B on the Se site (BSe) in ordered Mg0.25Zn0.75Se (space group P-43m, #215) (chemically ordered alloy) was studied in r²SCAN (remark: the spin is unsure; this charge state isn't settled), where its B local moment for q = -2 (PAW sphere) equals 0.27 μ_B.

Within r²SCAN, B on the O site (BO) in rhombohedral perovskite AlLaO3 (remark: the spin is unsure) is found to have a B local moment for q = +2 (PAW sphere) of 0.30 μ_B, a B local moment for q = -1 (PAW sphere) of 0.58 μ_B and a B local moment for q = -2 (PAW sphere) of 0.28 μ_B.